Simulation summary

r²SCAN gives HfMn2AsP (P4/mmm) an a-axis length of 3.890 Å, a c-axis length of 9.097 Å, a theoretical density of 9.513 g/cm^3 and an average nearest-neighbor distance of 2.363 Å. MVS predicts that trigonal Hf4VS8Te2 (P3m1, no. 156) has an electronic DOS in a window of about ±0.4 eV centered on the Fermi energy of 0.257 states/eV per atom, a spin polarisation in the vicinity of the Fermi level of 49.65 % and a highest spin moment of any atom of 1.546 μB. GGA-PBEsol gives Ba4YAsO8 (Cmmm) a θD from elastic constants of 377.9 K. LAK predicts that tetragonal Tl2NbSCl5 (I4mm, no. 107) has a CBM effective mass of 1.68 mₑ. GLLB-SC gives β-tridymite SiO2 (P63/mmc) (+1.2% shear strain between [1-100] and [0001]) a CBM effective mass of 0.62 mₑ. When SiO2 (amorphous) is measured, the electron mass is 0.5 m_e (film, tunnelling effective mass, thermally grown thin oxide, Fowler-Nordheim tunnelling). HSE gives trigonal YSc4GaN6 (P3m1, no. 156) (in the unit cell of YSc4InN6) an average nearest-neighbor distance of 2.275 Å and a ⟨dNN⟩ (Ga site, 6-fold coordination) of 2.224 Å. PBEsol0 predicts that monoclinic BeAs2 (P21/c, no. 14) (under 5 GPa) has a calculated electronic band gap of 1.99 eV. HSE predicts that hexagonal Ta6FeP2 (P-62m, no. 189) has an elastic stiffness coefficient c33 of 358.7 GPa, an elastic stiffness coefficient c44 of 105.2 GPa, a Poisson's ratio from the Hill-averaged bulk and shear moduli of 0.308, a longitudinal sound speed in the polycrystalline material of 5.177 km/s, a polycrystalline shear wave velocity of 2.727 km/s and a θD from elastic constants of 364.0 K. DFT-LDA predicts that rhombohedral CsBr3 (R-3m, no. 166) has an atomic volume of 52.3 Å³/atom. HSE gives trigonal NaCaLuF6 (P3, no. 143) a calculated minimum direct band gap of 9.643 eV. MACE-MPA-0 (machine-learned potential) predicts that monoclinic CoPtNi4Al8 (P2/m, no. 10) has a K0 of 145 GPa. r²SCAN gives Y2Ni4AlSi3 (P-4m2) (-0.8% biaxial strain in the (001) plane) a calculated electronic band gap of 0.00 eV. r²SCAN+rVV10 gives orthorhombic MgCdHgS3 (C2221, no. 20) a CBM effective mass of 0.17 mₑ. PET-MAD-S 1.6 (machine-learned potential) gives monoclinic ordered In0.2Ga0.6Al0.2Sb (Cm, no. 8) a θD from elastic constants of 234.6 K. rVV10 gives triclinic C16H4F10N4 (P-1, no. 2) (under 1 GPa) a calculated electronic band gap of 1.93 eV. r²SCAN gives rhombohedral ordered Ca3Mo0.5W0.5O6 (R-3, no. 148) (ε_[11-20] = +3%, uniaxial) an atomic volume of 14.1 Å³/atom.